Calculated properties

| Compound | Symmetry | Method | Energy of the lowest competing magnetic order relative to the lowest altermagnetic order [meV per magnetic atom] |
|---|---|---|---|
| tetragonal Co$_{2}$PdGe$_{2}$ | P4/mbm | DFT-r2SCAN | 2.4 |
| tetragonal Ta$_{2}$Co$_{2}$Zn | P4/mbm | DFT-r2SCAN | 5.2 |
| tetragonal V$_{2}$RhGa | P4/mmm | DFT-r2SCAN | 1.2 |
| tetragonal TiV$_{4}$Si$_{3}$ | I4/mcm | DFT-r2SCAN | 6.3 |
| orthorhombic TiCrCo | Imma | DFT-r2SCAN | 20 |